First-principles data

We ran r²SCAN on an In atom (with a share of the trapped electrons; neighbours O at 2.17, 2.23, 2.29 and 2.30 Å; nearest metal Zn at 3.01 Å; 4.04 Å from the defect) at interstitial H (charge -1; as a hydroxyl; nearest metals Ga at 2.3 Å, Zn at 2.4 Å, Zn at 2.7 Å, Ga at 2.8 Å and In at 2.9 Å) in a-InGaZnO₄ (low density, 5.53 g/cc) (remark: such values missed their lab check, which had only other elements; a learned potential made the glass; metals trap two of the electrons, and in HSE06 such forms are almost never as stable as charge +1; the sign means little, as η is near 1) and found that its QCC C_Q for In-115 is -253 MHz and its asymmetry parameter η of the electric field gradient tensor is 0.99.